NaAgC2 (P4/mmm) by PET-OMat-S (machine-learned potential) -> volume 19.2 Å³ per atom